Computed values

When the (Hᵢ + Hᵢ) complex in romarchite (tin monoxide) (charge +2, C1 symmetry, local vibrational mode: the 3rd highest of 6, a bend or wag of H across its bond to O) is calculated with r²SCAN (remark: the structure may be metastable in r2SCAN), the deuterium isotope shift of the vibrational frequency in the harmonic approximation (both defect H atoms replaced by D) is -292.9 cm⁻¹ and the harmonic H/D frequency ratio with both H atoms of the defect replaced by D is 1.397.
When B on C's site next to interstitial H in 3C-SiC [F-43m] (3C polytype, charge 0, C2v symmetry, local vibrational mode: the highest of 3, mainly a stretch of B-H) is calculated with r²SCAN, the Δω_harm (H→D at the defect) is -680.6 cm⁻¹, the ratio of harmonic wavenumbers before and after replacing the H atom in the defect with deuterium is 1.358 and the change in harmonic wavenumber when the defect's boron-11 atom is replaced by boron-10 is 10.1 cm⁻¹.
When the (Cd_Ga + S_N) complex in wurtzite gallium nitride [#186] (charge 0, Cs symmetry, local vibrational mode: the highest of 3, in a phonon gap) is calculated with r²SCAN (remark: its lab check passed, but had no case like this), the isotopic shift of the harmonic frequency on replacing the defect's ³²S with ³⁴S is -9.5 cm⁻¹.
We ran r²SCAN on C on P's site next to a vacancy of P in zinc-blende InP [F-43m] (charge +2, Cs symmetry, local vibrational mode: the highest of 3, mainly a stretch of In-C) and found that its Δω_harm (¹²C→¹³C at defect C) is -21.7 cm⁻¹.